{"compound": "tetragonal TaSiAs", "space_group": "P4/nmm", "method": "phonons alone in PBEsol, at 300 K", "electron λ_mfp(300 K) [nm]": 9.4}
{"compound": "trigonal Ag3KSe2", "space_group": "P-3m1", "method": "DFT (r2SCAN)", "formation energy [eV/atom]": -0.48}
{"compound": "Tl4MgTe3", "space_group": "I4/mcm", "method": "HSE06 with spin-orbit coupling", "HSE06+SOC band gap [eV]": 0.24, "E_inv (HSE06, negative for inverted bands) [eV]": -0.57, "topological energy gap from the HSE06 hybrid functional [eV]": 0.24}
{"compound": "Y4SiS3", "space_group": "I4/mmm", "method": "DFT (r2SCAN)", "formation energy [eV/atom]": -2.00}